DFT results

Within r²SCAN+U, tetragonal Ac₂NiO₄ in I4/mmm is found to have a rms displacement along one axis at 298 K (Ni) of 0.077 Å, a rms displacement along one axis at 298 K (Ac) of 0.072 Å and a rms displacement along one axis at 298 K (O) of 0.100 Å.
Within r²SCAN+rVV10, trigonal InGaSeS in P3̄m1 is found to have a rms displacement along one axis at 298 K (In) of 0.120 Å, a rms displacement along one axis at 298 K (Ga) of 0.118 Å, a rms displacement along one axis at 298 K (Se) of 0.113 Å and a rms displacement along one axis at 298 K (S) of 0.119 Å.
Within r2SCAN meta-GGA, BaMg2Hf2O7 in I4/mmm is found to have a rms displacement along one axis at 298 K (Ba) of 0.087 Å, a rms displacement along one axis at 298 K (Mg) of 0.074 Å, a rms displacement along one axis at 298 K (Hf) of 0.054 Å and a rms displacement along one axis at 298 K (O) of 0.080 Å.
Within r2SCAN meta-GGA, orthorhombic FeN₂ (iron pernitride) in Pnnm is found to have a rms displacement along one axis at 298 K (Fe) of 0.052 Å and a rms displacement along one axis at 298 K (N) of 0.059 Å.
Within r²SCAN+rVV10, CaInBr3 in Cmcm is found to have a rms displacement along one axis at 298 K (Ca) of 0.142 Å, a rms displacement along one axis at 298 K (In) of 0.233 Å and a rms displacement along one axis at 298 K (Br) of 0.165 Å.
SiTe2 in Ibam was studied in r²SCAN+rVV10, where its rms displacement along one axis at 298 K (Si) equals 0.149 Å and its rms displacement along one axis at 298 K (Te) equals 0.164 Å.
CdI2-type titanium(II) chloride was studied in r²SCAN+U+rVV10, where its rms displacement along one axis at 298 K (Ti) equals 0.115 Å and its rms displacement along one axis at 298 K (Cl) equals 0.117 Å.
orthorhombic Nb₂B₃ in Cmcm was studied in r2SCAN meta-GGA, where its rms displacement along one axis at 298 K (Nb) equals 0.045 Å and its rms displacement along one axis at 298 K (B) equals 0.060 Å.
Within r²SCAN+U, monoclinic Ba₂YFeO₅ in P2₁/c is found to have a rms displacement along one axis at 298 K (Ba) of 0.097 Å, a rms displacement along one axis at 298 K (Y) of 0.073 Å, a rms displacement along one axis at 298 K (Fe) of 0.072 Å and a rms displacement along one axis at 298 K (O) of 0.108 Å.
Within r²SCAN+rVV10, CdBeTe2 in I-42d is found to have a rms displacement along one axis at 298 K (Cd) of 0.127 Å, a rms displacement along one axis at 298 K (Be) of 0.114 Å and a rms displacement along one axis at 298 K (Te) of 0.102 Å.
Within r2SCAN meta-GGA, hexagonal LaPdP in P6₃/mmc is found to have a rms displacement along one axis at 298 K (La) of 0.082 Å, a rms displacement along one axis at 298 K (Pd) of 0.090 Å and a rms displacement along one axis at 298 K (P) of 0.090 Å.
Within r²SCAN+rVV10, cubic BaSr₃Te₄ in Pm3̄m is found to have a rms displacement along one axis at 298 K (Ba) of 0.105 Å, a rms displacement along one axis at 298 K (Sr) of 0.114 Å and a rms displacement along one axis at 298 K (Te) of 0.109 Å.
Within r²SCAN+rVV10, trigonal Mg₂Ga₂Te₅ in P3̄m1 is found to have a rms displacement along one axis at 298 K (Mg) of 0.143 Å, a rms displacement along one axis at 298 K (Ga) of 0.121 Å and a rms displacement along one axis at 298 K (Te) of 0.121 Å.
Within r²SCAN+rVV10, Cd2SnSiAs4 in I-4 is found to have a rms displacement along one axis at 298 K (Cd) of 0.130 Å, a rms displacement along one axis at 298 K (Sn) of 0.102 Å, a rms displacement along one axis at 298 K (Si) of 0.095 Å and a rms displacement along one axis at 298 K (As) of 0.104 Å.
rhombohedral Y₃CrO₆ in R3̄ was studied in r²SCAN+U, where its rms displacement along one axis at 298 K (Y) equals 0.063 Å, its rms displacement along one axis at 298 K (Cr) equals 0.059 Å and its rms displacement along one axis at 298 K (O) equals 0.075 Å.
CaMg2Ti2O7 in Cmc21 was studied in r2SCAN meta-GGA, where its rms displacement along one axis at 298 K (Ca) equals 0.078 Å, its rms displacement along one axis at 298 K (Mg) equals 0.080 Å, its rms displacement along one axis at 298 K (Ti) equals 0.066 Å and its rms displacement along one axis at 298 K (O) equals 0.075 Å.
Within r2SCAN meta-GGA, InAsO3 in R3m is found to have a rms displacement along one axis at 298 K (In) of 0.085 Å, a rms displacement along one axis at 298 K (As) of 0.097 Å and a rms displacement along one axis at 298 K (O) of 0.112 Å.
orthorhombic BaBe₂(BO₃)₂ in Fddd was studied in r2SCAN meta-GGA, where its rms displacement along one axis at 298 K (Ba) equals 0.092 Å, its rms displacement along one axis at 298 K (Be) equals 0.084 Å, its rms displacement along one axis at 298 K (B) equals 0.078 Å and its rms displacement along one axis at 298 K (O) equals 0.095 Å.
spinel magnesium gallium oxide was studied in r2SCAN meta-GGA, where its rms displacement along one axis at 298 K (Mg) equals 0.067 Å, its rms displacement along one axis at 298 K (Ga) equals 0.061 Å and its rms displacement along one axis at 298 K (O) equals 0.067 Å.
Within r²SCAN+U, orthorhombic MnAl₂AsO₈ in Cmmm is found to have a rms displacement along one axis at 298 K (Mn) of 0.050 Å, a rms displacement along one axis at 298 K (Al) of 0.058 Å, a rms displacement along one axis at 298 K (As) of 0.049 Å and a rms displacement along one axis at 298 K (O) of 0.062 Å.
Within r2SCAN meta-GGA, orthorhombic YbAl₂S₄ (ytterbium thioaluminate) in Cccm is found to have a rms displacement along one axis at 298 K (Yb) of 0.114 Å, a rms displacement along one axis at 298 K (Al) of 0.094 Å and a rms displacement along one axis at 298 K (S) of 0.097 Å.
Within r²SCAN+rVV10, orthorhombic Sr₂MnAs₂ in Ibam is found to have a rms displacement along one axis at 298 K (Sr) of 0.105 Å, a rms displacement along one axis at 298 K (Mn) of 0.096 Å and a rms displacement along one axis at 298 K (As) of 0.099 Å.
gamma''-NbNi₃ was studied in r2SCAN meta-GGA, where its rms displacement along one axis at 298 K (Nb) equals 0.057 Å and its rms displacement along one axis at 298 K (Ni) equals 0.066 Å.
Within r²SCAN+U, KMnF4 in P21/c is found to have a rms displacement along one axis at 298 K (K) of 0.134 Å, a rms displacement along one axis at 298 K (Mn) of 0.090 Å and a rms displacement along one axis at 298 K (F) of 0.133 Å.
Within r2SCAN meta-GGA, tetragonal SrAu₃Ge in P4/nmm is found to have a rms displacement along one axis at 298 K (Sr) of 0.120 Å, a rms displacement along one axis at 298 K (Au) of 0.171 Å and a rms displacement along one axis at 298 K (Ge) of 0.105 Å.
orthorhombic Nb₃B₄ in Immm was studied in r2SCAN meta-GGA, where its rms displacement along one axis at 298 K (Nb) equals 0.045 Å and its rms displacement along one axis at 298 K (B) equals 0.060 Å.
tetragonal PtScTaO₆ in P4₂nm was studied in r2SCAN meta-GGA, where its rms displacement along one axis at 298 K (Pt) equals 0.047 Å, its rms displacement along one axis at 298 K (Sc) equals 0.067 Å, its rms displacement along one axis at 298 K (Ta) equals 0.056 Å and its rms displacement along one axis at 298 K (O) equals 0.074 Å.
tetragonal Ga₂S₃ (digallium trisulfide) in I4₁md was studied in r²SCAN+rVV10, where its rms displacement along one axis at 298 K (Ga) equals 0.109 Å and its rms displacement along one axis at 298 K (S) equals 0.123 Å.
Ca7IrN6 in Ibam was studied in r2SCAN meta-GGA, where its rms displacement along one axis at 298 K (Ca) equals 0.085 Å, its rms displacement along one axis at 298 K (Ir) equals 0.067 Å and its rms displacement along one axis at 298 K (N) equals 0.087 Å.
trigonal SrZn₂N₂ in P3̄m1 was studied in r2SCAN meta-GGA, where its rms displacement along one axis at 298 K (Sr) equals 0.074 Å, its rms displacement along one axis at 298 K (Zn) equals 0.080 Å and its rms displacement along one axis at 298 K (N) equals 0.073 Å.
tetragonal PtGaO₄ in I4₁md was studied in r2SCAN meta-GGA, where its rms displacement along one axis at 298 K (Pt) equals 0.046 Å, its rms displacement along one axis at 298 K (Ga) equals 0.062 Å and its rms displacement along one axis at 298 K (O) equals 0.070 Å.
Within r²SCAN+rVV10, cubic Sr₂AuAs in Fm3̄m is found to have a rms displacement along one axis at 298 K (Sr) of 0.107 Å, a rms displacement along one axis at 298 K (Au) of 0.138 Å and a rms displacement along one axis at 298 K (As) of 0.102 Å.